First-principles data

MgTe (space group No. 225), P = 0.5 GPa | PET-OMat-S (machine-learned potential) | average lattice thermal conductivity at room temperature: 4.906 W/(m·K) | Tr(κ$_L$)/3 at room temperature with zero isotopic mass variance: 4.997 W/(m·K)
Al$_4$AsP$_2$Sb (space group No. 160), P = 2 GPa | PET-OMat-S (machine-learned potential) | average lattice thermal conductivity at room temperature: 18.86 W/(m·K) | κ$_L$ perpendicular to c at room temperature: 24.45 W/(m·K) | Tr(κ$_L$)/3 at room temperature with zero isotopic mass variance: 18.95 W/(m·K)
NaLaSe2 (space group R-3m) | PET-OMat-S (machine-learned potential) | average lattice thermal conductivity at room temperature: 2.453 W/(m·K) | κ$_L$ perpendicular to c at room temperature: 3.159 W/(m·K) | lattice thermal conductivity κ$_L$ along c at room temperature: 1.043 W/(m·K) | Tr(κ$_L$)/3 at room temperature with zero isotopic mass variance: 2.477 W/(m·K)
GeO$_8$Zr$_3$ (space group No. 121) | PET-MAD-S 1.6+D3(BJ) (machine-learned potential) | average lattice thermal conductivity at room temperature: 4.778 W/(m·K) | κ$_L$ perpendicular to c at room temperature: 5.402 W/(m·K) | lattice thermal conductivity κ$_L$ along c at room temperature: 3.530 W/(m·K) | Tr(κ$_L$)/3 at room temperature with zero isotopic mass variance: 4.816 W/(m·K)